Relaxed structures from a DFT study of a vacancy of O at the head-to-tail 90° domain wall on (011) in polar orthorhombic (Pca21) HfO2

They can include metastable forms and reference structures, such as a clean host or a free molecule. Learned potentials proposed many of the starting structures, and made any amorphous part.

The defect with the wall at one place (Hf88O175), relaxed in r2SCAN+rVV10:
263
Lattice="7.1141 5.2312 0 0 10.4624 0 3.5564 -0.0795 39.3342" pbc="T T T"
O 1.454 3.375 0.291
O 1.454 8.606 0.291
O 4.878 3.724 0.761
O 1.607 6.059 0.807
O 4.878 8.955 0.761
O 1.607 11.29 0.807
Hf 6.695 7.95 0.856
Hf 6.695 13.182 0.856
Hf 3.176 2.468 0.95
O 5.048 6.361 0.995
Hf 3.176 7.699 0.95
O 5.048 11.592 0.995
O 6.794 9.683 2.124
O 6.794 14.915 2.123
O 2.962 4.059 2.495
O 2.962 9.291 2.495
Hf 4.846 5.038 2.615
O 7.163 7.095 2.613
Hf 4.846 10.269 2.615
O 7.163 12.327 2.613
Hf 1.339 5.396 2.766
O 3.199 6.657 2.763
Hf 1.339 10.627 2.766
O 3.199 11.888 2.763
O 4.964 8.539 3.863
O 4.964 13.77 3.863
O 1.156 3.801 4.335
O 5.434 5.918 4.348
O 1.156 9.032 4.335
O 5.434 11.149 4.348
Hf 3.008 2.77 4.407
Hf 3.008 8.001 4.407
O 1.426 1.202 4.614
O 1.426 6.433 4.614
Hf 6.659 7.67 4.557
Hf 6.659 12.902 4.557
O 3.181 4.512 5.626
O 3.181 9.743 5.626
O 3.668 7.138 6.117
O 6.464 9.239 6.122
O 3.667 12.368 6.117
O 6.464 14.47 6.122
Hf 1.207 5.048 6.196
Hf 1.207 10.279 6.196
Hf 4.869 5.384 6.322
Hf 4.869 10.615 6.322
O 6.736 6.614 6.401
O 6.736 11.845 6.401
O 1.385 3.304 7.416
O 1.385 8.535 7.415
O 4.675 3.814 7.895
O 1.887 5.91 7.898
O 4.675 9.045 7.895
O 1.887 11.141 7.898
Hf 6.521 7.995 7.983
Hf 6.521 13.226 7.983
Hf 3.08 2.44 8.105
Hf 3.08 7.671 8.105
O 4.941 6.434 8.181
O 4.94 11.666 8.181
O 6.707 4.487 9.243
O 6.707 9.718 9.243
O 2.897 4.005 9.677
O 7.203 7.114 9.677
O 2.897 9.236 9.677
O 7.203 12.345 9.677
Hf 4.725 5.059 9.763
Hf 4.725 10.29 9.763
Hf 1.303 5.364 9.888
Hf 1.303 10.596 9.888
O 3.13 6.625 9.956
O 3.13 11.856 9.956
O 4.895 3.335 11.021
O 4.895 8.566 11.022
O 1.192 3.769 11.464
O 5.314 5.974 11.457
O 1.192 9 11.464
O 5.314 11.206 11.457
Hf 2.97 2.711 11.577
Hf 6.626 7.709 11.646
Hf 2.97 7.943 11.577
Hf 6.626 12.94 11.646
O 1.357 1.147 11.75
O 1.357 6.378 11.75
O 3.159 4.37 13.037
O 3.159 9.601 13.037
O 6.493 4.094 13.096
O 6.494 9.325 13.096
O 3.515 1.779 13.303
O 3.515 7.01 13.302
Hf 8.269 10.277 13.361
Hf 8.269 15.509 13.361
Hf 4.888 5.354 13.461
O 6.592 6.709 13.452
Hf 4.888 10.586 13.461
O 6.592 11.94 13.452
O 1.367 3.326 14.627
O 1.366 8.557 14.627
O 5.058 3.681 15.095
O 8.318 6.008 15.144
O 5.058 8.912 15.095
O 8.318 11.24 15.144
Hf 3.241 2.677 15.19
Hf 3.241 7.908 15.19
O 4.885 6.317 15.33
Hf 6.758 7.652 15.287
O 4.886 11.548 15.33
Hf 6.758 12.884 15.287
O 3.137 4.409 16.456
O 3.137 9.64 16.457
O 6.967 4.012 16.832
O 6.967 9.243 16.832
O 2.76 1.822 16.946
O 2.76 7.053 16.945
Hf 5.084 4.992 16.951
Hf 5.084 10.224 16.95
Hf 8.589 5.351 17.103
O 6.727 6.61 17.1
Hf 8.589 10.582 17.102
O 6.727 11.841 17.1
O 4.96 3.26 18.195
O 4.96 8.491 18.195
O 4.484 5.871 18.681
Hf 6.915 7.957 18.742
O 8.768 8.989 18.671
O 4.484 11.102 18.681
Hf 6.915 13.188 18.743
O 8.768 14.22 18.672
Hf 3.263 2.393 18.891
Hf 3.264 7.624 18.89
O 8.495 11.619 18.95
O 8.495 6.388 18.95
O 6.736 4.472 19.955
O 6.736 9.703 19.955
O 3.458 3.958 20.455
Hf 8.712 4.999 20.531
O 6.241 7.095 20.45
O 3.458 9.189 20.455
Hf 8.712 10.23 20.531
O 6.243 12.327 20.452
O 3.178 1.334 20.735
Hf 5.046 5.339 20.656
O 3.178 6.566 20.735
Hf 5.046 10.572 20.654
O 8.522 8.478 21.73
O 8.521 13.71 21.733
O 5.248 3.774 22.236
O 8.013 5.859 22.234
O 5.248 9.006 22.234
O 8.013 11.09 22.234
Hf 3.389 2.723 22.317
Hf 3.391 7.956 22.313
Hf 6.829 7.616 22.434
Hf 6.828 12.849 22.441
O 4.968 6.392 22.514
O 4.966 11.624 22.513
O 3.192 4.48 23.506
O 3.191 9.708 23.507
O 2.686 1.866 24.016
O 7.032 3.947 24.023
O 2.684 7.095 24.011
O 7.038 9.178 24.01
Hf 5.181 4.999 24.09
Hf 5.18 10.232 24.084
Hf 8.613 5.339 24.219
Hf 8.613 10.571 24.213
O 6.751 6.566 24.298
O 6.746 11.792 24.299
O 4.983 3.242 25.286
O 4.979 8.48 25.283
O 4.468 5.86 25.787
O 8.82 9.015 25.796
O 4.46 11.087 25.783
O 8.811 14.237 25.794
Hf 6.972 7.957 25.863
Hf 6.954 13.167 25.894
Hf 3.296 2.391 26.009
Hf 3.284 7.625 25.988
O 8.531 6.39 26.076
O 8.518 11.64 26.075
O 6.751 9.745 27.046
O 6.748 4.432 27.086
O 3.48 3.967 27.574
Hf 8.749 4.999 27.649
O 6.259 7.096 27.559
O 3.49 9.187 27.563
Hf 8.727 10.261 27.651
Hf 5.066 10.582 27.748
Hf 5.062 5.344 27.77
O 3.205 6.575 27.847
O 3.19 1.33 27.86
O 8.539 8.491 28.832
O 8.552 13.705 28.829
O 5.277 3.781 29.345
O 8.032 5.862 29.343
O 5.279 9.011 29.343
Hf 3.424 2.74 29.409
Hf 3.426 7.962 29.422
O 8.032 11.104 29.356
Hf 6.855 7.624 29.546
Hf 6.862 12.857 29.543
O 4.992 6.399 29.626
O 5.042 11.635 29.576
O 3.218 4.489 30.615
O 3.222 9.727 30.6
O 7.061 3.968 31.13
O 9.85 7.1 31.111
O 7.061 9.194 31.124
O 9.83 12.339 31.123
Hf 5.206 5.013 31.202
Hf 5.211 10.25 31.188
Hf 8.646 5.35 31.324
Hf 8.643 10.582 31.333
O 6.782 6.578 31.406
O 6.771 11.803 31.416
O 5.011 3.267 32.408
O 5.01 8.502 32.401
O 4.507 5.876 32.899
O 8.84 9.014 32.896
O 4.501 11.101 32.894
O 8.844 14.249 32.895
Hf 6.991 7.962 32.981
Hf 6.994 13.194 32.981
Hf 3.318 2.403 33.103
Hf 3.319 7.638 33.106
O 8.571 6.404 33.182
O 8.57 11.636 33.189
O 6.801 4.457 34.238
O 6.801 9.688 34.237
O 3.497 3.969 34.677
O 6.297 7.084 34.675
O 3.497 9.2 34.678
O 6.296 12.315 34.674
Hf 8.783 5.026 34.763
Hf 8.783 10.255 34.766
Hf 5.089 5.331 34.889
Hf 5.089 10.563 34.885
O 3.26 1.358 34.956
O 3.261 6.589 34.958
O 8.606 8.53 36.018
O 8.606 13.762 36.017
O 5.197 3.737 36.465
O 8.182 5.939 36.455
O 5.197 8.968 36.464
O 8.181 11.17 36.455
Hf 3.418 2.678 36.575
Hf 6.874 7.675 36.645
Hf 3.418 7.91 36.576
Hf 6.874 12.906 36.644
O 5.029 6.346 36.75
O 5.028 11.577 36.748
O 10.338 9.571 38.029
O 10.338 14.802 38.03
O 7.004 4.058 38.097
O 7.004 9.289 38.097
O 9.977 6.98 38.3
O 9.976 12.211 38.3
Hf 5.229 5.013 38.36
Hf 5.229 10.245 38.359
Hf 8.608 5.321 38.46
O 6.902 6.672 38.452
Hf 8.608 10.551 38.46
O 6.901 11.903 38.451

The defect with the wall at one place (Hf88O175), relaxed in r2SCAN+rVV10:
263
Lattice="7.1141 5.2312 0 0 10.4624 0 3.5564 -0.0795 39.3342" pbc="T T T"
O 1.422 3.363 0.306
O 1.422 8.595 0.306
O 4.842 3.723 0.774
O 1.59 6.044 0.825
O 4.842 8.954 0.774
O 1.591 11.276 0.825
Hf 6.66 7.95 0.87
Hf 6.66 13.181 0.87
Hf 3.143 2.458 0.969
O 5.016 6.358 1.012
Hf 3.143 7.689 0.969
O 5.016 11.589 1.012
O 6.764 9.682 2.135
O 6.764 14.914 2.135
O 2.933 4.05 2.513
O 2.933 9.281 2.513
Hf 4.816 5.033 2.632
O 7.143 7.095 2.625
Hf 4.816 10.264 2.632
O 7.143 12.326 2.625
Hf 1.311 5.391 2.785
O 3.174 6.649 2.783
Hf 1.312 10.622 2.784
O 3.174 11.88 2.783
O 4.941 8.531 3.874
O 4.94 13.762 3.873
Hf 2.983 2.768 4.423
O 1.13 3.801 4.353
O 5.416 5.912 4.363
Hf 2.985 7.998 4.425
O 1.131 9.03 4.352
O 5.418 11.142 4.362
O 1.403 1.2 4.632
O 1.405 6.431 4.632
Hf 6.636 7.665 4.571
Hf 6.636 12.896 4.573
O 3.163 4.516 5.634
O 3.164 9.747 5.633
O 3.657 7.139 6.136
O 6.438 9.231 6.136
O 3.66 12.371 6.131
O 6.439 14.462 6.135
Hf 1.188 5.042 6.215
Hf 1.186 10.271 6.211
Hf 4.852 5.382 6.339
Hf 4.852 10.615 6.337
O 6.716 6.606 6.419
O 6.722 11.838 6.418
O 1.375 3.285 7.403
O 1.379 8.521 7.41
O 4.647 3.819 7.916
O 1.887 5.898 7.92
O 4.647 9.051 7.92
O 1.888 11.132 7.912
Hf 6.505 8 7.991
Hf 6.51 13.229 8.001
Hf 3.068 2.43 8.115
Hf 3.065 7.657 8.125
O 4.922 6.439 8.204
O 4.933 11.667 8.197
O 6.702 4.528 9.178
O 6.706 9.751 9.187
O 2.849 3.991 9.687
O 7.217 7.142 9.688
O 2.866 9.219 9.694
O 7.229 12.371 9.687
Hf 4.711 5.039 9.77
Hf 4.721 10.277 9.771
Hf 1.269 5.396 9.911
Hf 1.283 10.608 9.891
O 3.13 6.603 10.003
O 3.154 11.832 9.979
O 4.91 3.289 10.953
O 4.922 8.528 10.976
Hf 2.931 2.77 11.538
O 1.077 3.824 11.47
O 5.444 5.9 11.462
O 1.076 9.063 11.464
O 5.469 11.137 11.473
Hf 2.923 8.009 11.559
O 1.361 1.209 11.747
Hf 6.617 7.662 11.661
Hf 6.596 12.905 11.708
O 1.312 6.455 11.812
O 3.15 4.531 12.725
O 3.143 9.769 12.716
O 3.635 1.91 13.239
O 6.417 3.983 13.244
O 3.657 7.137 13.242
O 6.434 9.267 13.271
Hf 8.285 10.264 13.332
Hf 8.277 15.51 13.316
Hf 4.844 5.385 13.442
Hf 4.853 10.634 13.427
O 6.697 6.618 13.525
O 1.369 3.275 14.527
O 1.364 8.489 14.468
O 1.884 0.656 15.016
O 4.636 3.813 15.015
O 1.827 5.918 15.021
O 4.632 9.049 15.021
Hf 6.487 8 15.105
Hf 6.492 13.2 15.07
Hf 3.061 2.428 15.213
Hf 3.057 7.663 15.222
O 4.912 6.434 15.302
O 4.987 11.662 15.267
O 6.701 4.516 16.263
O 6.694 9.737 16.31
O 2.856 3.995 16.797
O 7.197 7.13 16.795
O 2.851 9.219 16.796
O 7.2 12.369 16.797
Hf 4.715 5.04 16.87
Hf 4.714 10.271 16.87
Hf 8.383 5.375 16.993
Hf 8.383 10.614 17.009
O 3.155 1.372 17.064
O 3.131 6.602 17.078
O 4.908 3.296 18.08
O 4.903 8.527 18.077
O 5.414 5.902 18.569
O 8.194 9.042 18.575
O 5.411 11.133 18.572
O 8.189 14.276 18.57
Hf 2.928 2.757 18.652
Hf 2.922 7.988 18.656
Hf 6.602 7.665 18.779
Hf 6.601 12.895 18.778
O 8.469 6.431 18.853
O 8.463 11.663 18.866
O 3.119 4.482 19.91
O 3.118 9.714 19.91
O 3.618 1.88 20.348
O 3.621 7.111 20.348
O 6.421 3.999 20.352
Hf 8.25 5.055 20.437
O 6.419 9.228 20.351
Hf 8.249 10.282 20.442
Hf 4.829 5.36 20.562
O 6.659 6.619 20.629
Hf 4.828 10.592 20.563
O 6.655 11.848 20.633
O 8.424 8.56 21.696
O 8.425 13.791 21.692
O 4.72 3.766 22.139
O 8.848 5.968 22.13
O 4.72 8.998 22.139
O 8.85 11.199 22.131
Hf 3.042 2.473 22.32
Hf 3.042 7.704 22.32
Hf 6.497 7.938 22.252
Hf 6.499 13.17 22.251
O 4.889 6.375 22.423
O 4.886 11.607 22.424
O 6.692 4.368 23.707
O 6.692 9.6 23.706
O 2.912 4.089 23.773
O 2.912 9.32 23.772
Hf 4.688 5.044 24.036
O 7.05 7.007 23.976
Hf 4.687 10.275 24.036
O 7.051 12.239 23.976
O 3.012 1.472 24.127
Hf 8.422 5.351 24.136
O 3.014 6.704 24.127
Hf 8.422 10.582 24.137
O 4.903 3.325 25.301
O 4.903 8.556 25.301
O 4.746 6.009 25.818
O 8.593 8.908 25.771
O 4.746 11.24 25.818
O 8.593 14.139 25.771
Hf 6.777 7.903 25.867
Hf 6.777 13.134 25.866
Hf 3.181 2.42 25.962
O 8.424 6.313 26.005
Hf 3.181 7.651 25.962
O 8.424 11.544 26.004
O 6.676 4.405 27.133
O 6.676 9.636 27.133
O 3.392 4.012 27.506
O 3.392 9.243 27.506
Hf 8.623 4.992 27.627
O 6.306 7.048 27.623
Hf 8.623 10.223 27.627
O 6.306 12.279 27.623
O 3.156 1.379 27.774
Hf 5.016 5.349 27.778
O 3.156 6.61 27.774
Hf 5.016 10.58 27.778
O 8.504 8.493 28.874
O 8.504 13.724 28.875
O 5.197 3.754 29.347
O 5.197 8.986 29.347
Hf 3.345 2.724 29.419
O 8.034 5.872 29.359
Hf 3.345 7.955 29.419
O 8.034 11.104 29.359
O 4.928 6.387 29.626
Hf 6.808 7.625 29.568
O 4.928 11.618 29.625
Hf 6.808 12.856 29.568
O 3.171 4.466 30.638
O 3.171 9.698 30.638
O 7.002 3.963 31.133
O 9.799 7.092 31.129
O 7.002 9.194 31.133
O 9.799 12.323 31.129
Hf 5.144 5.003 31.209
Hf 5.144 10.234 31.209
Hf 8.596 5.338 31.334
Hf 8.597 10.57 31.334
O 6.731 6.569 31.412
O 6.731 11.8 31.412
O 4.966 3.26 32.428
O 4.966 8.491 32.428
O 4.465 5.866 32.911
O 8.789 9 32.907
O 4.465 11.097 32.91
O 8.789 14.232 32.907
Hf 6.943 7.95 32.996
Hf 6.943 13.181 32.996
Hf 3.269 2.396 33.117
Hf 3.269 7.628 33.117
O 8.524 6.39 33.193
O 8.524 11.621 33.193
O 6.756 4.442 34.257
O 6.756 9.673 34.257
O 3.451 3.962 34.689
O 6.261 7.069 34.689
O 3.451 9.194 34.688
O 6.261 12.3 34.689
Hf 8.737 5.016 34.777
Hf 8.737 10.247 34.777
Hf 5.045 5.321 34.902
Hf 5.045 10.552 34.902
O 3.219 1.351 34.968
O 3.219 6.582 34.968
O 8.567 8.524 36.035
O 8.567 13.755 36.035
O 5.153 3.724 36.477
O 8.151 5.934 36.471
O 5.153 8.956 36.477
O 8.151 11.165 36.471
Hf 3.376 2.667 36.591
Hf 3.376 7.899 36.591
Hf 6.835 7.667 36.659
Hf 6.835 12.899 36.659
O 4.99 6.334 36.762
O 4.991 11.565 36.762
O 6.966 4.056 38.105
O 6.966 9.287 38.105
O 10.3 9.558 38.052
O 10.3 14.789 38.051
O 9.948 6.967 38.319
O 9.948 12.199 38.319
Hf 5.191 5.004 38.376
Hf 5.191 10.235 38.376
Hf 8.571 5.314 38.477
O 6.87 6.67 38.465
Hf 8.571 10.545 38.477
O 6.87 11.902 38.465

The defect with the wall at one place (Hf88O175), relaxed in r2SCAN+rVV10:
263
Lattice="7.1141 5.2312 0 0 10.4624 0 3.5564 -0.0795 39.3342" pbc="T T T"
O 1.453 3.373 0.295
O 1.453 8.604 0.295
O 4.878 3.721 0.765
O 1.601 6.059 0.809
O 4.878 8.952 0.764
O 1.6 11.29 0.809
Hf 6.695 7.946 0.86
Hf 6.695 13.178 0.86
Hf 3.175 2.467 0.952
O 5.047 6.357 0.997
Hf 3.175 7.698 0.952
O 5.047 11.588 0.997
O 6.793 9.68 2.128
O 6.793 14.911 2.128
O 2.962 4.058 2.497
O 2.962 9.29 2.497
Hf 4.845 5.036 2.618
O 7.16 7.092 2.617
Hf 4.846 10.267 2.618
O 7.16 12.323 2.617
Hf 1.338 5.394 2.769
O 3.198 6.656 2.764
Hf 1.338 10.625 2.769
O 3.198 11.887 2.764
O 4.963 8.536 3.866
O 4.963 13.767 3.866
O 1.155 3.798 4.338
O 1.155 9.029 4.338
Hf 3.007 2.767 4.41
O 5.432 5.916 4.351
Hf 3.007 7.999 4.41
O 5.432 11.147 4.351
O 1.426 1.199 4.617
O 1.425 6.43 4.617
Hf 6.658 7.668 4.56
Hf 6.658 12.899 4.56
O 3.18 4.51 5.628
O 3.18 9.741 5.628
O 3.667 7.135 6.12
O 6.463 9.237 6.124
O 3.667 12.366 6.12
O 6.463 14.468 6.124
Hf 1.207 5.045 6.198
Hf 1.206 10.277 6.198
Hf 4.869 5.382 6.324
Hf 4.869 10.613 6.324
O 6.735 6.611 6.403
O 6.735 11.843 6.403
O 1.385 3.301 7.417
O 1.385 8.532 7.417
O 4.673 3.811 7.898
O 1.887 5.907 7.901
O 4.674 9.043 7.898
O 1.887 11.139 7.901
Hf 6.521 7.993 7.985
Hf 6.521 13.224 7.985
Hf 3.08 2.437 8.107
Hf 3.08 7.668 8.107
O 4.94 6.432 8.183
O 4.94 11.664 8.184
O 6.707 4.488 9.239
O 6.707 9.719 9.241
O 2.896 4.003 9.68
O 7.205 7.114 9.679
O 2.896 9.234 9.68
O 7.204 12.345 9.679
Hf 4.725 5.056 9.764
Hf 4.725 10.287 9.765
Hf 1.302 5.364 9.891
Hf 1.302 10.595 9.89
O 3.132 6.622 9.96
O 3.132 11.853 9.96
O 4.896 3.331 11.023
O 4.896 8.563 11.024
O 1.186 3.772 11.466
O 5.324 5.967 11.457
O 1.183 9.003 11.464
O 5.323 11.198 11.458
Hf 2.967 2.713 11.577
Hf 6.626 7.706 11.65
Hf 2.966 7.946 11.577
Hf 6.625 12.935 11.649
O 1.358 1.15 11.751
O 1.358 6.38 11.752
O 3.156 4.373 13.03
O 3.154 9.608 13.021
O 6.492 4.082 13.111
O 6.493 9.315 13.112
O 3.523 1.783 13.299
O 3.521 7.014 13.298
Hf 8.268 10.279 13.363
Hf 8.265 15.51 13.36
Hf 4.886 5.352 13.457
O 6.596 6.7 13.455
Hf 4.885 10.578 13.46
O 6.597 11.927 13.455
O 1.368 3.331 14.631
O 1.367 8.564 14.629
O 5.048 3.673 15.099
O 8.339 6.017 15.14
O 5.041 8.899 15.096
O 8.354 11.256 15.139
Hf 3.234 2.665 15.193
Hf 3.227 7.887 15.199
O 4.879 6.307 15.325
Hf 6.753 7.661 15.286
O 4.883 11.538 15.328
Hf 6.755 12.89 15.278
O 3.134 4.394 16.473
O 3.133 9.623 16.469
O 6.963 4.016 16.826
O 6.957 9.255 16.814
Hf 5.081 4.993 16.945
Hf 5.079 10.218 16.947
O 2.77 1.807 16.95
O 2.775 7.038 16.963
Hf 8.586 5.349 17.096
O 6.726 6.614 17.091
Hf 8.584 10.574 17.101
O 6.732 11.851 17.09
O 4.962 3.264 18.201
O 4.972 8.488 18.213
O 4.508 5.881 18.683
O 8.746 8.974 18.672
O 4.494 11.104 18.68
Hf 6.918 13.186 18.733
O 8.761 14.217 18.674
Hf 6.898 7.922 18.78
Hf 3.261 2.401 18.884
O 8.474 6.393 18.945
Hf 3.272 7.629 18.904
O 8.485 11.605 18.948
O 6.726 4.498 19.946
O 6.721 9.642 19.991
O 3.453 3.968 20.444
O 6.251 12.32 20.442
Hf 8.686 5.025 20.533
O 3.443 9.209 20.456
Hf 8.707 10.225 20.53
Hf 5.044 5.346 20.638
O 3.174 1.346 20.725
O 3.162 6.565 20.736
Hf 5.037 10.573 20.653
O 8.529 8.475 21.725
O 8.514 13.723 21.727
O 5.249 3.773 22.228
O 8.005 5.873 22.239
O 5.244 9.006 22.23
O 8.01 11.093 22.228
Hf 3.394 2.731 22.308
Hf 3.39 7.971 22.296
Hf 6.834 7.625 22.421
Hf 6.829 12.852 22.43
O 5.011 6.4 22.461
O 4.965 11.626 22.506
O 3.196 4.495 23.488
O 3.189 9.721 23.5
O 2.689 1.875 24.008
O 7.037 3.96 24.007
O 2.705 7.1 23.997
O 7.036 9.197 24.012
Hf 5.184 5.014 24.074
Hf 5.179 10.24 24.086
Hf 8.613 5.351 24.217
Hf 8.617 10.58 24.208
O 6.744 6.572 24.297
O 6.753 11.808 24.29
O 4.978 3.261 25.273
O 4.978 8.489 25.279
O 4.469 5.867 25.78
O 8.827 9.021 25.784
O 4.473 11.103 25.784
O 8.824 14.249 25.786
Hf 6.967 7.968 25.862
Hf 6.965 13.198 25.863
Hf 3.289 2.397 25.989
Hf 3.288 7.624 25.986
O 8.54 6.406 26.073
O 8.54 11.636 26.066
O 6.766 4.491 27.056
O 6.766 9.723 27.056
O 3.495 3.957 27.567
Hf 8.753 5.011 27.645
O 6.255 7.109 27.562
O 3.495 9.189 27.566
Hf 8.752 10.244 27.643
O 6.256 12.34 27.563
Hf 5.072 5.351 27.763
O 3.21 6.573 27.848
Hf 5.073 10.581 27.767
O 3.211 1.342 27.85
O 8.549 8.488 28.835
O 8.549 13.719 28.836
O 5.279 3.787 29.345
O 8.042 5.87 29.343
O 5.279 9.018 29.346
O 8.042 11.102 29.342
Hf 3.423 2.733 29.423
Hf 3.423 7.964 29.422
Hf 6.857 7.628 29.545
Hf 6.857 12.859 29.547
O 4.996 6.403 29.627
O 4.997 11.635 29.628
O 3.22 4.487 30.617
O 3.22 9.718 30.616
O 7.06 3.961 31.127
O 9.831 7.105 31.122
O 7.06 9.192 31.127
O 9.831 12.336 31.122
Hf 5.206 5.015 31.201
Hf 5.206 10.246 31.202
Hf 8.643 5.349 31.326
Hf 8.643 10.58 31.326
O 6.782 6.575 31.407
O 6.782 11.806 31.408
O 5.009 3.264 32.408
O 5.009 8.495 32.408
O 4.505 5.872 32.901
O 8.838 9.013 32.9
O 4.505 11.103 32.901
O 8.838 14.245 32.9
Hf 6.991 7.958 32.984
Hf 6.991 13.189 32.985
Hf 3.315 2.403 33.108
Hf 3.315 7.634 33.108
O 8.568 6.4 33.188
O 8.568 11.631 33.188
O 6.797 4.454 34.238
O 6.797 9.685 34.238
O 3.495 3.967 34.681
O 6.296 7.081 34.678
O 3.495 9.198 34.681
O 6.296 12.312 34.679
Hf 8.78 5.022 34.767
Hf 8.78 10.254 34.767
Hf 5.087 5.33 34.891
Hf 5.087 10.561 34.891
O 3.258 1.356 34.96
O 3.258 6.587 34.96
O 8.604 8.528 36.02
O 8.604 13.759 36.021
O 5.197 3.736 36.467
O 8.177 5.935 36.459
O 5.197 8.967 36.467
O 8.178 11.166 36.459
Hf 3.417 2.677 36.579
Hf 6.873 7.672 36.649
Hf 3.417 7.908 36.579
Hf 6.873 12.903 36.649
O 5.026 6.345 36.753
O 5.026 11.576 36.753
O 10.337 9.57 38.031
O 10.337 14.801 38.032
O 7.003 4.053 38.103
O 7.003 9.284 38.103
O 9.972 6.979 38.302
O 9.973 12.21 38.302
Hf 5.228 5.011 38.363
Hf 5.228 10.243 38.363
Hf 8.607 5.317 38.463
O 6.898 6.667 38.456
Hf 8.607 10.548 38.463
O 6.898 11.898 38.456
